First-principles data

[LDA] bilayer of GaSe-type GaInSe2 (Se-Ga-In-Se from the bottom) on SnSe2 in AbC BccB stacking, registry given bottom first, anions in caps, strained to a shared lattice constant a (remark: not checked against measurements): energy relative to AbC AbbA stacking = 10.79 meV per unit cell, interlayer spacing between the facing atomic planes = 2.950 Å, electrostatic potential step (vacuum above minus below) = -121.0 mV, interlayer shear mode of rigid layers = 15.4 cm-1, interlayer breathing mode of rigid layers = 27.8 cm-1
[LDA] a bilayer of GaSe-type Ga2SSe (S-Ga-Ga-Se from the bottom) on HfS2 midway between AbC AbbA and AbC BccB stacking, sites lettered from the bottom, anions in capitals, strained to a common lattice (remark: not checked against measurements): energy relative to AbC AbbA stacking = 24.24 meV per unit cell, interlayer spacing between the facing atomic planes = 3.040 Å, electrostatic potential step (vacuum above minus below) = 265.1 mV